Calculated properties

At the PET-OMat-S (machine-learned potential) level, the (11-20) facet of CoPd in P-6m2 (5.3 Å thick film) shows a surface energy γ of 1.74 J/m2. According to r2SCAN, P substituting for Te (next to 5 Mn) in Mn3AlTe6 in P1 (1 in 18) has a N(E) within ~0.4 eV of E<sub>F</sub> of 0.418 states/eV per atom, a degree of spin polarisation around E<sub>F</sub> of 35.80 %, a total spin magnetic moment of the cell of 31.63 Bohr magnetons and a largest on-site spin moment of 3.896 Bohr magnetons. According to MACE-MPA-0 (machine-learned potential), LiRuO<sub>3</sub> in P2<sub>1</sub>/m (remark: doubtful: it relaxed to a cell whose proportions differ from the given one's by over 8%) has a formation energy from the elements of -1.36 eV/atom. At the PBEsol level, ZrRuIn in Cmcm shows a bulk modulus K of 124 GPa. At the HSEsol level, a neutral vacant Hf site in MgHfRhGa in F-43m (32 atoms per supercell) shows a N(E) within ~0.4 eV of E<sub>F</sub> of 0.415 states/eV per atom. At the HSE06 level, Si on the C site (next to 6 Ti) in Zr<sub>2</sub>WTi<sub>2</sub>C<sub>5</sub> in R-3m (site fraction 1/20) shows an energy of substitution of 2.83 eV. At the PBEsol level, a Rh substitutional (11-fold site) in omega-titanium (site fraction 1/36) shows an energy of substitution of -1.12 eV. According to MACE-MPA-0 (machine-learned potential), the (1 1 0) facet of Ca<sub>2</sub>Mg<sub>3</sub>La in P4/mmm (11.0 Å thick film) has a surface energy γ of 0.57 J/m2.